Computed values

| Compound | System | Method | Remark | Result |
|---|---|---|---|---|
| H-covered Si(001)-2×1 | reaction H* + H* → H2(g) (recombinative desorption) with one atom from each of two neighbouring top atoms that aren't dimerised (GeH-H and GeH-H), 2.36 nm² cell | RPBE//r²SCAN+rVV10 | r2SCAN+rVV10 missed its lab check on barriers; a lower path may exist | activation energy barrier (Ea) 1.96 eV; ΔE‡_rev (adsorbed products) 2.34 eV |
| dehydrated amorphous SiO2 with 1.4 free OH groups per nm² and strained, exposed Si atoms | reaction Mo(CO)6 → Mo(CO)5* + CO, 1.45 nm² supercell | rev-vdW-DF2//r²SCAN+rVV10 | r2SCAN+rVV10 missed its lab check on barriers; one patch of a glass that a learned potential made; the slab has a lower form | activation barrier relative to the adsorbed state 1.30 eV; TS energy relative to separated reactants 0.78 eV |
| Si0.5Ge0.5(100)-(2×1):H (1 H per dimer atom) | reaction Ge-H* + HfCl4 → Ge-Cl* + HfHCl3, 1.22 nm² supercell | HSE06-D3(BJ)//r²SCAN+rVV10 | r2SCAN+rVV10 missed its lab check on barriers; one random arrangement of the alloy | activation barrier relative to the adsorbed state 1.22 eV; TS energy relative to separated reactants 0.47 eV |
| (0001)-oriented β-Si3N4 covered by NH2 and NH species at respective areal densities of 6.0 and 6.0 per nm² | etch step (*N)2(*NH)SnF + HF(g) → (*N)2SnF2···*NH2 (HF adding across the Sn-N back bond (to *NH); Sn in place of the reacting Si atom), 1.50 nm² surface cell | HSE06-D3(BJ)//r²SCAN+rVV10 | r2SCAN+rVV10 missed its lab check on barriers; the saddle may be that of another motion | Ea (from the adsorbed state) 0.73 eV; barrier height relative to the separated reactants 0.01 eV; reverse activation energy 1.07 eV |